Computed values

With r²SCAN+rVV10, we obtain for Y7Te2 (space group No. 62) a Bader volume averaged over Y sites of 28.5 Å3 and a Bader volume averaged over Te sites of 38.9 Å3.
Calculations on Cs2CdV2O6Cl2 (space group No. 8) with DFT-r2SCAN yield an energy spacing of the two uppermost valence bands of 0.10 eV.
Calculations on RbCuCoSe3 (space group No. 11) with DFT-r2SCAN yield a number of electrons in occupied 4p states per Rb atom of 6.0, a barycentre of the filled part of the Rb 4p band referenced to the Fermi energy of -11.61 eV, a number of electrons in occupied 3d states per Cu atom of 9.6, a barycentre of the filled part of the Cu 3d band referenced to the Fermi energy of -2.60 eV, a number of electrons in occupied 3d states per Co atom of 7.7 and a barycentre of the filled part of the Co 3d band referenced to the Fermi energy of -1.62 eV.
Calculations on Ti2Ir3Ga2 (space group No. 166) with DFT-r2SCAN yield a C_abs/V of a small sphere in water (400–700 nm) of 8.2 μm²/μm³ and a C_abs/V of a small sphere in water (700–1350 nm) of 4.2 μm²/μm³.
Calculations on Sc4NiPd2Zn (space group No. 166) with DFT-r2SCAN yield an elastic modulus c11 of 159 GPa, an elastic modulus c12 of 88.6 GPa, an elastic modulus c13 of 80.2 GPa, an elastic modulus c33 of 166 GPa, an elastic modulus c44 of 28.6 GPa and an elastic modulus c14 of -6.5 GPa.
With DFT-r2SCAN, we obtain for Y4Sn3 (space group No. 220) a total DOS at the Fermi energy calculated with SOC of 0.10 per eV per atom.
With r²SCAN+U, we obtain for Li2NpMo2O10 (space group No. 2) a number of electrons in occupied 2p states per O atom of 4.7 and a VBM-referenced center of mass of the occupied O 2p partial DOS of -2.20 eV.
Calculations on Y4Te3Se2S2 (space group No. 12) with r²SCAN+rVV10 yield a ΔEf of -1.91 eV per atom.
Calculations on Y3NiPt2Sn3 (space group No. 189) with DFT-r2SCAN yield a total DOS at the Fermi energy calculated with SOC of 0.29 per eV per atom.
With DFT-r2SCAN, we obtain for Sr3Cu6Ga5 (space group No. 71) a Bader volume averaged over Sr sites of 19.2 Å3, a Bader volume averaged over Cu sites of 16.3 Å3 and a Bader volume averaged over Ga sites of 22.2 Å3.
With DFT-r2SCAN, we obtain for Hf2IrCu (space group No. 123) a Bader volume averaged over Hf sites of 13.6 Å3, a Bader volume averaged over Ir sites of 24.3 Å3 and a Bader volume averaged over Cu sites of 16.8 Å3.
Calculations on Ba2Cu2IrO6 (space group No. 12) with r²SCAN+U yield a mean atomic volume of 14.2 Å^3/atom.
With r²SCAN+rVV10 shifted to the HSE06 gap, we obtain for BaGaBi (space group No. 156) a zero-frequency electronic refractive index of 4.87, an ε∞ of 23.7, a n at 589 nm of 4.09, a Δn (long-wavelength limit) of 1.289, a birefringence at 589 nm of 0.064 and a direct optical absorption onset E_onset at 1 μm⁻¹ of 0.73 eV.
Calculations on Ti5Pd6Cu (space group No. 71) with DFT-r2SCAN yield a density of electronic states at εF of 0.74 per eV per atom.
Calculations on Mn3TeO8 (space group No. 36) with r²SCAN+U yield a Bader volume averaged over Mn sites of 7.7 Å3, a Bader volume averaged over Te sites of 8.7 Å3 and a Bader volume averaged over O sites of 13.3 Å3.
With DFT-r2SCAN, we obtain for BaFeIrP2 (space group No. 119) a magnetic moment of 0.00 Bohr magnetons per atom.
With DFT-r2SCAN, we obtain for Ti2TaNbC4 (space group No. 10) an elastic modulus c46 of 17.9 GPa.
With DFT-r2SCAN, we obtain for Tl4CaPu3O12 (space group No. 229) a density of states effective mass for electrons of 6.7 m_e, a CB effective density of states at 300 K of 4.4e+20 per cm³, an energy separation to the next conduction band of the same spin of 0.00 eV, an energy separation to the opposite-spin conduction band minimum of 1.09 eV, a valence-band hole effective mass of 1.5 m_e and a hole DOS effective mass of 1.4 m_e.
Calculations on Ba6Rh2As (space group No. 12) with r²SCAN+rVV10 yield a ρλ product along the least favorable axis of 123 ×10⁻¹⁶ Ω m² and a spin polarization of the current of 2 %.
Calculations on ilmenite AgSbO3 with DFT-r2SCAN yield a me* in the ab plane of 0.26 m_e and an electron effective mass along the c axis of 0.28 m_e.
With r²SCAN+rVV10, we obtain for C10H18CuN4O14P4 (space group No. 2) an opposite-spin valence band edge below the VBM of 0.10 eV and a CBM offset between the two spin channels of 2.66 eV.
Calculations on CsAgTcCl6 (space group P-31c) with r²SCAN+rVV10 yield a ΔEf of -1.27 eV per atom.
With DFT-r2SCAN, we obtain for LaRuAl5 (space group No. 123) a ρλ product along the least favorable axis of 25.7 ×10⁻¹⁶ Ω m².
Calculations on PdCuAg14 (space group No. 38) with DFT-r2SCAN yield a magnitude of e²qQ/h at the Cu site of 7.40 MHz and a highest zero-field quadrupole resonance frequency of the Cu nuclei of 3.75 MHz.